DFT results

| formula | space group | system | method | remark | lattice thermal conductivity at 300 K (1e21 defects/cm³) [W/(m K)] |
|---|---|---|---|---|---|
| 4H-SiC | P63mc | Y on C's site, 4H polytype, quasi-cubic (k) C site, charge +2, 1 unpaired electron, Y relaxed off the site, no free-carrier scattering, averaged over directions | r2SCAN + T-matrix and Boltzmann transport | this method missed its lab check on dopants that give free carriers; the defect's scattering is probably a little low; leaves out scattering by the defect's spin or reorientation; rough, as it's largely extrapolated to long waves | 40.3 |